DFT results

With r²SCAN, we obtain for an ordered alloy with Cu on 1 of 16 W sites in W (Im-3m) (neutral W15Cu cell of symmetry Pm-3m, in tension along [100], other stresses relaxed) a ΔV/V0 at 1% tensile strain of 0.4 %, a ΔV/V0 at 2.5% tensile strain of 1.0 %, a ΔV/V0 at 5% tensile strain of 2.0 %, a ΔV/V0 at 7.5% tensile strain of 2.9 %, a ΔV/V0 at 10% tensile strain of 3.5 % and a ΔV/V0 at 12.5% tensile strain of 3.8 %.